DFT results

- O2 adsorbed on bare Ta(110), coverage 0.81 per nm², reacted: split into 2 × O (on Ta), 1 O-O bond opened: r²SCAN+rVV10 dispersion component of the adsorption energy from the nonlocal correlation functional -0.17 eV
- H2S/GaN(10-10) adsorption system with a bare substrate, coverage 1.01 per nm², reacted: split into SH (on Ga) and H (on N), 1 S-H bond opened: r²SCAN+rVV10 dispersion component of the adsorption energy from the nonlocal correlation functional -0.16 eV
- CF3 on bare TiO2 anatase (101), adsorbed without dissociation, 0.86/nm²: r²SCAN+rVV10 (remark: a self-trapped state could be lower; the gap nearly closes, so it's sensitive to the cell and method) dispersion component of the adsorption energy from the nonlocal correlation functional -0.20 eV, adsorption-induced change in zero-point energy 0.08 eV, highest harmonic ν̃ of the adsorbate 1249 cm-1
- Cl2/NH-terminated TiN(111), NH filling the next N layer, coverage 1.08 per nm², reacted: split into 2 × Cl (on Ti), 1 Cl-Cl bond opened: r²SCAN+rVV10 (remark: an idealized termination) dispersion component of the adsorption energy from the nonlocal correlation functional -0.11 eV
- B2H6 on an otherwise clean Pt(111) surface, coverage 0.94 per nm², reacted: split into B2H3 (on Pt) and 3 × H (on Pt), 4 B-H bonds opened: r²SCAN+rVV10 dispersion component of the adsorption energy from the nonlocal correlation functional -0.39 eV